- gas-phase protolysis Co(EtCp)2 + HI → Co(EtCp)I + EtCpH, EtCpH: 1-ethylcyclopentadiene: PW6B95-D3(BJ)//ωB97X-D3(BJ) (remark: the same calculation in ωB97M-V missed its lab check on transition metals' reaction enthalpies) ΔHr(T = 298 K) -10.2 kJ mol⁻¹
- interstitial H near the interface of HfO2 on In-terminated InAs(001), 7.1 Å into the InAs from interface 2, the lower cation-terminated (001) face of InAs against HfO2, bonded to 1 As at charge +1, bonded to 1 In at charge -1: HISS (remark: one site in one model; one charge is only metastable; its depth differs with its charge; the same calculation in HSE06 missed its lab check) Et − Ev (+1/0), InAs 1.60 eV, Et − Ev (+1/-1), InAs 1.07 eV
- hydroxylated bixbyite In2O3(111), with 3.4 bridging OH per nm², reaction O-InMe(dmp)* + H2O → O-In(OH)(dmp)* + CH4 (co-reactant's ligand exchange; following O-H* + InMe2(dmp) → O-InMe(dmp)* + CH4; the grafted In is bonded to one O and one OH of the surface; dmp = 3-dimethylaminopropyl), 1.78 nm² cell: RPBE//r²SCAN+rVV10 (remark: r2SCAN+rVV10 missed its lab check on barriers; a higher saddle may lie on the way; the barrier may be largely the molecule's release from another site; the saddle covers only part of the step) surface reaction barrier from the adsorbed reactant, E_act 1.25 eV, ETS relative to separated reactants 0.77 eV, reverse activation energy from the adsorbed products 1.43 eV
- free-standing Hf0.5Zr0.5O2 slab (parent phase: polar orthorhombic Pca21, orientation: (001), cation layers: 6), polar axis c, Hf and Zr in alternating planes, 1×2 cell, with 2 OH⁻ on the positive face and 2 H⁺ on the negative face, doped with 1 Zn for Hf and 1 O vacancy per 53 Å² cell, dopants in the outermost cation layer at the positive face: PBEsol on r²SCAN+rVV10 geometries (remark: not checked against measurements; the doped film is only metastable) incorporation energy of Zn from wurtzite ZnO, with monoclinic HfO2 as by-product 0.363 eV per Zn
- bare In0.5Ga0.5As(110), C atom (bonded to 2 C and N) of intact adsorbed aniline, coverage 0.69 per nm²: HSE06 ΔSCF on r²SCAN+rVV10 geometries (remark: its lab check passed, but had no case like this; the alloy is an ordered stand-in; less sure, as electrons probably drifted into a level that the hole pulls down) binding energy Eb of the carbon 1s level with respect to the vacuum level of the surface without adsorbates (calibrated to one measured line) 291.10 eV
- Al (aluminum) in No. 225, randomly distributed S_Al substitutional defects, 5.8 defects per 100 lattice sites, static lattice, directionally averaged: LDA + Kubo-Greenwood on PBEsol geometries (remark: many defects may have changed form on relaxing) residual (zero-temperature) resistivity 21.7 μΩ cm, ρ_res/c (c = defect concentration) 3.8 μΩ cm per % of sites
- clean (0001) surface of cobalt, Ti atom (in C6H18N3Ti; bonded to 3 N, and to 2 Co of the surface) of the adsorbed product of the step Ti(NMe2)4 → Ti(NMe2)3* + NMe2*, at a coverage of 1.19/nm²: PBEsol ΔSCF on r²SCAN+rVV10 geometries (remark: not checked against measurements; the product may have lower forms; less sure for a transition metal in a compound) core-level Ti 2p3/2 binding-energy shift (relative to Ti bonded to 4 N in gaseous Ti(NMe2)4, after adding the adsorbate-free surface's work function) -0.46 eV
- the reaction Ru(C2H5)Cp(CO)2* + H* → Ru(C2H5)(CO)2* + CpH* on Ru(10-15) precovered with 11.8 H per nm², 1.69 nm² cell: harmonic transition-state theory on RPBE//rev-vdW-DF2 (remark: only an estimate, as no saddle converged; may be too fast, as any rise to the separated fragments isn't counted) lg(kf/s⁻¹) at 200 °C, site-normalised, unit coverages -8.7, lg(kf/s⁻¹) at 300 °C, site-normalised, unit coverages -4.6, lg(kf/s⁻¹) at 400 °C, site-normalised, unit coverages -1.7
- α-cristobalite SiO2(101) with a single-silanol density of 4.9 nm⁻², band of the Si-O stretch of OH bonded to Si (mixed with the bend of OH bonded to Si; motion of the slab's own bonds; the 3rd highest in wavenumber of 3 such; one mode per cell) at the reacting site after the step O-HfBr3* + H → O-HfBr2* + HBr (earlier: HfBr4 binds at O-H and loses Br as HBr), in-plane cell area of 1.6 nm²: r²SCAN+rVV10 (remark: the product may have lower forms) d_avg of the bonds involved in the stretching mode 1.639 Å, longitudinal interatomic force constant (Cartesian IFC) of the bond 25.1 eV/Å²
- MgO(111) surface carrying 13.1 bridging OH groups per nm², band of the umbrella of CH3 bonded to N (6 modes per cell) at the reacting site after the step O-H* + Hf(NMe2)4 → O-Hf(NMe2)3* + HNMe2, in-plane cell area of 0.9 nm²: r²SCAN+rVV10 (remark: such values missed their lab check in r2SCAN+rVV10; the product may have lower forms) intensity-weighted mean harmonic frequency 1426 cm^-1, ω_harm (D in place of H) 1060 cm^-1
- Sn-doped BP (F-43m, 3.12% of B sites substituted, 1.3×10²¹ cm⁻³), neutral dopants arranged periodically, fixed undoped r2SCAN cell, without spin-orbit interaction: r2SCAN (remark: the same calculation in HSE06 missed its lab check) Drude effective mass of the dopant-free host with as many conduction electrons, modelled with rigid bands 0.414 m_0, unscreened intraband plasma energy ħω_p of the dopant-free host with the Fermi level rigidly shifted to the same electron density 2.11 eV
- clean Si(001)-(2×1) under +3.0% biaxial strain, neutral S atom on Si's site, A = 2.51 nm² per surface cell: RPBE//r²SCAN+rVV10 (remark: r2SCAN+rVV10 missed its lab check; a bare dimer is flat rather than buckled in some state; its electronic state is in doubt; on this stretched face a flat dimer may be lower; the dopant has lost some of that site's bonds; the reference's carrier lies at the surface, so it depends on that one's depth) fourth-layer segregation energy between the dimer rows, referenced to the ninth layer, negative if favourable -0.32 eV, E(layer 6) − E(layer 9) -0.26 eV